LaNiGa [C2/m] was studied in DFT (r2SCAN), where its product of resistivity and electron mean free path along the least favourable axis equals 27.3 ×10⁻¹⁶ Ω m².
Sr2IrZn2 [C2/m] was studied in DFT (r2SCAN), where its product of resistivity and electron mean free path along the least favourable axis equals 43.1 ×10⁻¹⁶ Ω m².
ZrPtSi3 [P2/m] was studied in DFT (r2SCAN), where its product of resistivity and electron mean free path along the least favourable axis equals 46.1 ×10⁻¹⁶ Ω m².
Ni₂TiGe [P6₃/mmc] was studied in DFT (r2SCAN), where its product of resistivity and electron mean free path along the least favourable axis equals 22.3 ×10⁻¹⁶ Ω m².
Within DFT (r2SCAN), ScPt₉Sb₂ [P4/mmm] is found to have a product of resistivity and electron mean free path along the least favourable axis of 40.7 ×10⁻¹⁶ Ω m².
Y4Rh2InGe4 [C2/m] was studied in DFT (r2SCAN), where its product of resistivity and electron mean free path along the least favourable axis equals 36.0 ×10⁻¹⁶ Ω m².
RuRhPt [Pmmn] was studied in DFT (r2SCAN), where its product of resistivity and electron mean free path along the least favourable axis equals 7.52 ×10⁻¹⁶ Ω m².
Within DFT (r2SCAN), AgZn₃Ga₁₂ [C2/m] is found to have a product of resistivity and electron mean free path along the least favourable axis of 10.6 ×10⁻¹⁶ Ω m².
Within DFT (r2SCAN), FePd₂Ag [R3m] is found to have a product of resistivity and electron mean free path along the least favourable axis of 16.2 ×10⁻¹⁶ Ω m² and a current spin polarization of 32 %.
Within DFT (r2SCAN), Y₅PdIn₂ [Pbam] is found to have a product of resistivity and electron mean free path along the least favourable axis of 49.0 ×10⁻¹⁶ Ω m².
Zr₂BSe [R3̄m] was studied in DFT (r2SCAN), where its product of resistivity and electron mean free path along the least favourable axis equals 91.0 ×10⁻¹⁶ Ω m².
Within DFT (r2SCAN), Sc₄Mg₅In [C2/m] is found to have a product of resistivity and electron mean free path along the least favourable axis of 22.6 ×10⁻¹⁶ Ω m² and a current spin polarization of 2 %.
Ac₂MgRhO₆ [P2₁/c] was studied in DFT (r2SCAN), where its product of resistivity and electron mean free path along the least favourable axis equals 219 ×10⁻¹⁶ Ω m² and its current spin polarization equals -100 %.
Within DFT (r2SCAN), Ba7Sc(BO3)6 [R-3] is found to have a product of resistivity and electron mean free path along the least favourable axis of 143 ×10⁻¹⁶ Ω m² and a current spin polarization of -100 %.
Within DFT (r2SCAN), BaCaMg₂Pd [P4/mmm] is found to have a product of resistivity and electron mean free path along the least favourable axis of 23.2 ×10⁻¹⁶ Ω m² and a current spin polarization of 6 %.
Within DFT (r2SCAN), Sc₂HfTiN₄ [P2/m] is found to have a product of resistivity and electron mean free path along the least favourable axis of 11.7 ×10⁻¹⁶ Ω m².